Within r2SCAN-L, SnPbSe2 (Pmc2_1) (remark: doubtful: it includes the strain energy of another functional's geometry) is found to have an energy of mixing from SnSe and PbSe in the Pnma structure of 10.64 meV/atom.